Calculated properties

When a freestanding sheet of WSeTe (in-plane εxx = εyy = -1.2%) is calculated with r2SCAN+rVV10, the E_vac − E_VBM is 4.98 eV.
We ran PBEsol on a freestanding sheet of ordered Hf0.5Zr0.5S2 (in-plane εxx = εyy = +3%) and found that its E_vac − E_VBM is 6.53 eV.
We ran PBE on a sheet of MoTe2 (+1.2% biaxial strain in its plane) and found that its E_vac − E_VBM is 4.95 eV.
We ran optB88-vdW on a freestanding sheet of InAl2GaSe6 (remark: doubtful) and found that its E_vac − E_VBM is 5.97 eV.
When a sheet of SnSb2Se2Te2 is calculated with HSE06 (remark: doubtful), the E_vac − E_VBM is 4.84 eV.
When a freestanding sheet of SnS2 (in-plane εxx = εyy = +1.5%) is calculated with PW91, the E_vac − E_VBM is 6.89 eV.
When a sheet of Sn4S5Se3 is calculated with PW91 (remark: doubtful), the E_vac − E_VBM is 6.15 eV.
We ran PBEsol on a freestanding sheet of HgSbSeS2 and found that its E_vac − E_VBM is 5.83 eV.